First-principles data

1. orthorhombic Mn3CoB2 (space group Fmm2): r²SCAN+rVV10 (remark: doubtful: the cell and its end members may not have kept one structure) mixing enthalpy with respect to I4/mcm Mn2B and I4/mcm Co2B -77.53 meV per atom